First-principles data

According to ωB97M-V/SMD//B3LYP-D4, the aqueous cleavage of the Sn-O bond of Sn(CH3)(OH)2-OSn(OH)2CH3 (a cluster model of a tin-oxo resist) by HF2⁻ (3 further explicit waters, etchant at 1 mol/L, a path on which the metal first binds the new group) (remark: this method missed its lab check; the metal has fewer neighbors than in many solids, so may react far more easily than its film; the metal may hold too few waters; ωB97M-V's barriers on metals are below measured ones; forms with a further bridge, which can be much lower, were left out) has a gas-phase electronic contribution to ΔG‡ at 25 °C of 62.0 kJ/mol, a continuum solvation contribution to the Gibbs energy of activation at 25 °C of -22.5 kJ/mol, a zero-point energy contribution to the Gibbs free energy of activation at 25 °C of -6.3 kJ/mol, a thermal enthalpy part of the Gibbs energy barrier at 25 °C of 0.8 kJ/mol and a contribution of the entropy of activation to ΔG‡ at 25 °C (−TΔS‡) of -3.0 kJ/mol.